Compound, Symmetry, System, Method, Remark, Result
Bi2Se3O10, C2/c, "In substituting for Se (4-fold site), 1 in 6", r2SCAN+rVV10, -, calculated maximum bandgap in the neighbourhood of the Fermi energy 3.118 eV; calculated occupied-unoccupied gap 0.000 eV
RhPCl2, P3m1, "sheet, 1 layer", HISS, -, calculated minimum vertical band gap 4.307 eV
CuNiScMg, "F-43m, no. 216", "(110) face, 8.8 Å film", DFT-LDA, -, vacuum work function 3.2 eV
Hf2S, "P63/mmc, no. 194", "hafnium-site rhenium (Re_Hf), 1 in 16", PET-MAD-S 1.6 (machine-learned potential), -, substitutional energy 2.0 eV
2H-TaSe2, P63/mmc, "Ge substituting for Ta, 1 in 8", HSE06+D3(BJ), -, substitutional energy 3.8 eV
Au4Al, I4/m, "(101) surface, 11.6 Å film", BLYP, doubtful: it includes the strain energy of another functional's geometry, surface energy σ 0.3 J/m^2
NiPdPt2Bi4, P2/m, -, WC, doubtful: it includes the strain energy of another functional's geometry, mixing enthalpy with respect to P-3m1 NiPtBi2 and P-3m1 PdPtBi2 8.906 meV per atom
AgAl, P4/nmm, "(100) surface, 7.1 Å film", hybrid DFT (HSE06), -, calculated VBM–CBM gap 0.0 eV